ZnCdSe4 in P21/c, +6.75% shear strain between [001] and [010] | DFT-HSE06 | mean distance to the nearest neighbour: 2.475 Å | shortest distance from Se to its first shell of neighbours: 2.349 Å | longest distance from Se to its first shell of neighbours: 2.849 Å
wurtzite-stannite Cu2ZnSiSe4, under biaxial strain of +2% in the (010) plane, other dimensions fixed | DFT-HSE06 | mean distance to the nearest neighbour: 2.365 Å | shortest distance from Zn to its first shell of neighbours: 2.471 Å | longest distance from Zn to its first shell of neighbours: 2.556 Å